crystal  system  theory  remark  calculated E_g(strained) − E_g(unstrained) for the dopant-induced lattice strain alone [eV]
c-Ge (Fd-3m) at a substitutional Sn doping level of 2.0×10²⁰ cm⁻³ (atomic fraction 0.463%)  periodic charge-neutral doping, pristine r2SCAN lattice constants  DFT (r2SCAN)  not checked against measurements  -0.007
c-Ge (Fd-3m) at a substitutional P doping level of 6.8×10²⁰ cm⁻³ (atomic fraction 1.56%)  periodic charge-neutral doping, pristine r2SCAN lattice constants  DFT (r2SCAN)  not checked against measurements; rough, as the carriers share unlike valleys  -0.006